Calculated properties

We ran r²SCAN molecular dynamics on a recoiling Ga atom in GaN (space group P63mc) (wurtzite structure, bonded to 4 N, 192-atom cell at 0 K, kicked about 3° off the line of one of its bonds, towards that neighbour, 3° from pointing at a bonded neighbour, 108° from the c axis, on a line that passes 0.1 Å from the N atom 1.9 Å ahead) and found that its greatest kinetic energy of any other atom (after a recoil of 11.9 eV) is 4.0 eV, its greatest kinetic energy of any other atom (after a recoil of 14.3 eV) is 5.0 eV, its greatest kinetic energy of any other atom (after a recoil of 17.2 eV) is 6.3 eV, its greatest kinetic energy of any other atom (after a recoil of 20.6 eV) is 7.9 eV, its greatest kinetic energy of any other atom (after a recoil of 24.8 eV) is 9.8 eV and its greatest kinetic energy of any other atom (after a recoil of 27.1 eV) is 10.9 eV.
When the Hf PKA in HfO2 (hafnium(IV) oxide) (monoclinic P2_1/c baddeleyite structure with a < b < c and β = 99°, CN = 7 (O), 192-atom cell, 0 K, knock-on direction [-1 0.71 -0.52], 22° off aiming at a bonded neighbour, line of flight 0.8 Å from the O atom 4.9 Å in front) is calculated with r²SCAN molecular dynamics, the greatest kinetic energy of any other atom (after a recoil of 11.9 eV) is 1.5 eV, the greatest kinetic energy of any other atom (after a recoil of 17.2 eV) is 2.2 eV, the greatest kinetic energy of any other atom (after a recoil of 20.6 eV) is 2.8 eV, the greatest kinetic energy of any other atom (after a recoil of 24.8 eV) is 3.6 eV, the greatest kinetic energy of any other atom (after a recoil of 29.7 eV) is 4.6 eV and the greatest kinetic energy of any other atom (after a recoil of 32.6 eV) is 5.2 eV.